Calculated properties

ZnMnTi(PO4)3 (Cc, #9) was studied in r2SCAN+U, where its Mn local moment equals 3.29 Bohr magnetons.